Calculated properties

Zn2VN3 (Cmc21), at 600 K | r2SCAN meta-GGA | median mean free path of heat carriers 120 nm | median speed of heat-carrying phonons 3.3 km/s | median lifetime of heat-carrying phonons 26 ps
Cu2ZnSiS4 (Pc), holes | r²SCAN + SOC | peak τ-scaled power factor σS²/τ at room temperature 11 ×10¹⁰ W/(m K² s) | peak τ-scaled power factor σS²/τ at 600 K 25 ×10¹⁰ W/(m K² s) | peak τ-scaled power factor σS²/τ at 900 K 34 ×10¹⁰ W/(m K² s)
Hg1 Sn1 Te4 Tl2 (I-42m) | r²SCAN+rVV10 and r²SCAN | largest longitudinal piezoelectric stress constant 0.18 C/m2 | largest longitudinal piezoelectric modulus d 5.7 pC/N | highest piezoelectric d constant for shear deformation 10.2 pC/N | absolute value of the hydrostatic piezoelectric modulus dh 0.0 pC/N | maximum longitudinal piezoelectric voltage coefficient 20.5 mV m/N | largest squared thickness coupling factor 0.2 %
indium sulfide (I41md) | r2SCAN meta-GGA (remark: signs depend on the cell's orientation) | SHG coefficient d33 8.69 pm/V | SHG coefficient d31 -2.05 pm/V